First-principles data

compound & symmetry & functional & result \\
\hline
AuLiP$_2$ & Cc & DFT-r2SCAN & nearest neighbours (P–P) 2.19 Å; nearest neighbours (Au–P) 2.37 Å; nearest neighbours (Li–P) 2.67 Å \\
CrPSe$_3$S & C2/m & r2SCAN+rVV10 & largest spin moment within a sphere 2.84 μB \\